Simulation summary

Calculations on SF$_6$ on clean monoclinic ZrO$_2$($\bar{1}$11) (molecularly adsorbed at 0.75 per nm²) with r2SCAN+rVV10 yield a length of the shortest adsorbate-to-surface F-Zr bond of 2.68 Å and a largest S-F bond length change, adsorbed minus free molecule of 0.024 Å.